Computed values

At the HSE06 level, a vacancy of Ge in zinc-blende SiGe [F-43m] (an ordered alloy, charge -1, spin 1/2, about Cs symmetry, nucleus: Si with 4 Ge at 2.40 Å, 4.1 Å from the atom with the most spin, mean of 2 alike) (remark: a lower, rearranged state exists; the state is in doubt; the ground state is unsure) shows a Voronoi spin population of the atom of 0.019 electrons, a spin-up minus spin-down s occupation in the atom's PAW sphere of 0.001 electrons and a Np↑ − Np↓ in the atom's PAW sphere of 0.008 electrons.

At the PBEsol on HSE06 geometries level, a V_In center in cubic In2O3 (charge +1, spin 1, on the In site with 6 O at a mean 2.19 Å, about C1 symmetry, nucleus: In with 6 O at 2.07 to 2.29 Å, 2.29 Å from the atom with the most spin) (remark: a lower, rearranged state exists; the state is in doubt) shows a Voronoi spin population of the atom of -0.004 electrons.

At the HSE06 level, O_i-B_Si in 4H-SiC [P6_3mc] (4H polytype, charge 0, spin 1/2, on the hexagonal site of Si, about C1 symmetry, nucleus: Si with 4 C at 1.87 to 1.89 Å, 4.52 Å from the atom with the most spin) shows a Voronoi spin population of the atom of 0.009 electrons, a spin-up minus spin-down s occupation in the atom's PAW sphere of 0.001 electrons, a Np↑ − Np↓ in the atom's PAW sphere of 0.004 electrons and an atomic d spin population ρd (PAW sphere) of 0.001 electrons.

According to r2SCAN on HSE06 geometries, interstitial Hf in diamond cubic Si [Fd-3m] (charge +1, spin 3/2, about Td symmetry, nucleus: Si with 4 Si at 2.35 to 2.36 Å, 5.96 Å from the atom with the most spin, mean of 12 alike) has a Voronoi spin population of the atom of 0.009 electrons.

At the DD-PBE0 on HSE06 geometries level, a Ru_i center in m-HfO2 (charge +2, spin 1, about Ci symmetry, nucleus: Hf with 7 O at 2.02 to 2.29 Å, 4.73 Å from the atom with the most spin, mean of 2 alike) (remark: the ground state is unsure) shows a Voronoi spin population of the atom of 0.006 electrons.

At the r2SCAN on HSE06 geometries level, V_C-O_C in cubic diamond (C) (charge -1, spin 3/2, about Cs symmetry, nucleus: C with 4 C at 1.53 to 1.55 Å, 2.34 Å from the atom with the most spin, mean of 2 alike) (remark: the ground state is unsure) shows a Voronoi spin population of the atom of 0.037 electrons.

At the DD-PBE0 on HSE06 geometries level, a Cu_Si center in alpha-quartz SiO2 (charge -1, spin 1, about C2 symmetry, nucleus: Si with 4 O at 1.60 to 1.62 Å, 5.91 Å from the atom with the most spin, mean of 2 alike) shows a Voronoi spin population of the atom of 0.000 electrons.

At the r2SCAN on HSE06 geometries level, As on N's site in beta-Si3N4 [P63/m] (charge -3, spin 1/2, on the N site with 3 Si at a mean 1.74 Å, about C1 symmetry, nucleus: Si with 3 N at 1.78 to 1.84 Å and 1 As at 2.33 Å, 2.33 Å from the atom with the most spin) (remark: this charge is never the stable one) shows a Voronoi spin population of the atom of 0.166 electrons.